Calculated properties

Crystal & Space group & System & Method & Remark & Result \\
\hline
CuGaGe(110) surface & F$\bar{4}$3m & 4.1 Å thick layer & r²SCAN+SOC & doubtful & mean density of states in a window of roughly ±0.2 eV centred on E$_F$ 0.407 states/eV per atom \\
IrLaNi$_2$(11$\bar{2}$0) surface & R3m & 4.2 Å thick layer & HISS+SOC & - & vacuum work function 4.03 eV \\
PtNi4Cu4 & I4/mmm & (100) surface, 11.4 Å film & hybrid DFT (HSE06) & doubtful: it includes the strain energy of another functional's geometry & surface formation energy 2.08 J/m² \\
MgPdPt$_6$ & Fm$\bar{3}$m & neutral platinum vacancy (VPt), 32-site supercell & DFT-LDA & - & mean density of states in a window of roughly ±0.4 eV centred on E$_F$ 1.042 states/eV per atom \\